Calculated properties

| compound | space group | case | theory | remark | result |
|---|---|---|---|---|---|
| FeMnSi2 | P4/mmm, tetragonal | zinc replacing iron, 1/8 substitution | optPBE-vdW | - | density of states N(E) averaged over approximately EF ± 0.4 eV 0.669 states/eV per atom |
| Ru3NbSi2 | P4/mmm, tetragonal | neutral niobium-on-ruthenium antisite (13-fold site), 24-site supercell | DFT-PBEsol | - | density of states N(E) averaged over approximately EF ± 0.4 eV 0.496 states/eV per atom |
| Sr5Ge3 | I4/mcm, tetragonal | gallium replacing germanium (8-fold site), 1/12 substitution | DFT-PBEsol | doubtful: it relaxed to a cell whose proportions differ from the given one's by over 8% | density of states N(E) averaged over approximately EF ± 0.4 eV 0.625 states/eV per atom |
| ordered Hf0.6Zr0.4Se2 | - | 2D form | DFT-r2SCAN | - | electron affinity (EA) 5.07 eV |
| ordered W0.5Mo0.5Ge2 (110) | P4/mmm, tetragonal | film thickness 4.7 Å | PBEsol+DMFT | - | largest long-lived d-shell local moment in the paramagnetic state 0.234 μ_B; largest equal-time local magnetic moment of any d shell 1.811 μ_B; ratio of the quasiparticle effective mass to the band mass 1.081 |
| In2SiO5 | P-1, triclinic | neutral missing oxygen atom (site 9 of 10), 32-site supercell | DFT-HSE06 | - | calculated maximum gap around the Fermi energy 3.267 eV; calculated energy gap between occupied and unoccupied states 3.267 eV |
| AlAgSiS4 | I-4, tetragonal | gallium replacing aluminum, 1/5 substitution | DFT-r2SCAN | - | ΔE_sub 1.08 eV |
| HgCdSeTe | R3m, rhombohedral | neutral mercury-on-cadmium antisite, 28-atom cell, chemical potentials of the pure elements | DFT-PBEsol | - | E_form 0.54 eV |
| Li4H16AsP3C4O12 | P1 | - | M06 | - | calculated bandgap energy 7.64 eV |
| Ba2Sr2Zn | I4/mmm | (001) surface, 13.4 Å film | DFT-HSE06 | - | density of states N(E) averaged over approximately EF ± 0.2 eV 1.168 states/eV per atom |
| Zr2SiGeO8 | I-4m2, tetragonal | - | DFT-r2SCAN | - | Hill-averaged shear modulus GH 98.01 GPa; aggregate Young's modulus Y (VRH) 255.9 GPa; enthalpy of mixing ΔH_mix from the I41/amd end members ZrSiO4 and ZrGeO4 6.471 meV atom⁻¹; νH 0.305; speed of sound (longitudinal, polycrystalline) 8.369 km s⁻¹; speed of sound (shear waves, polycrystal) 4.430 km s⁻¹ |
| Ni5AsSe2 | Fmmm, orthorhombic | - | rev-vdW-DF2 | - | calculated bandgap energy 0.00 eV |
| Ge2As2Te5 | P-3m1, trigonal | cadmium replacing germanium, dopant: Cd, 25% | rev-vdW-DF2 | - | calculated maximum gap around the Fermi energy 0.203 eV; calculated energy gap between occupied and unoccupied states 0.203 eV |
| Ni4Sc3Ge2Si2 | Immm, orthorhombic | - | OFR2 | - | density of states N(E) averaged over approximately EF ± 0.4 eV 0.509 states/eV per atom |
| PtNbSi | Pnma, orthorhombic | hafnium replacing niobium, 1/8 substitution | DFT-PBEsol | - | density of states N(E) averaged over approximately EF ± 0.4 eV 0.553 states/eV per atom |
| TiTaMo2 | P4mm | (110) surface, 11.1 Å film | r2SCAN+SOC | - | density of states N(E) averaged over approximately EF ± 0.2 eV 0.936 states/eV per atom |
| IrAsTe | Pmn21, orthorhombic | - | TM | doubtful: it includes the strain energy of another functional's geometry | enthalpy of formation -0.41 eV/atom |
| HfMnSb2 (10-10) | P-3m1, trigonal | film thickness 6.9 Å | DFT-r2SCAN | - | magnetization M 0.97 Bohr magnetons per atom |
| Rh4InSn6 | I-42m | (001) surface, 9.7 Å film | DFT-HSE06 | doubtful: it includes the strain energy of another functional's geometry | surface energy 1.02 J m-2 |
| Al2SrH2 | - | slab cut parallel to the (11-20) plane, t ≈ 14 Å, outermost H atoms replaced with Cl | DFT-PBEsol | - | density of states N(E) averaged over approximately EF ± 0.2 eV 0.196 states/eV per atom |
| SnTiMg2Cu4S2Te6 | Cm, monoclinic | - | PET-OMat-S (machine-learned potential) | - | speed of sound (shear waves, polycrystal) 1.810 km s⁻¹; Debye temperature derived from elastic moduli 201.4 K |
| CuNiTe | F-43m, cubic | - | DFT-PBEsol | - | enthalpy of formation -0.09 eV/atom |
| Sr2PdSn3 | Fmmm | - | SevenNet-0 (machine-learned potential) | - | enthalpy of formation -0.67 eV/atom |
| Rh4LaMg | F-43m, cubic | neutral missing magnesium atom, 24-atom cell, chemical potentials of the pure elements | DFT-PBEsol | - | E_form 2.02 eV |